Computed values

According to DFT (PBEsol), the (110) surface of SiGeC2 [P4/mmm] (8.5 Å film) (remark: doubtful) has a DOS near E$_{F}$ (about ±0.2 eV) of 0.372 states/eV per atom.
According to DFT (PBEsol), Hf2ZrTiSi4 [Pm] has a DOS near E$_{F}$ (about ±0.4 eV) of 0.325 states/eV per atom.
According to PET-OMAD-S (machine-learned potential), MgBe$_{2}$P$_{2}$ [P$\bar{3}$m1, trigonal] has an atomic volume of 14 Å³ per atom.
At the MS2 level, a freestanding sheet of Ga$_{8}$TeSe$_{3}$S$_{4}$ (remark: doubtful) shows an electron affinity of 3.8 eV.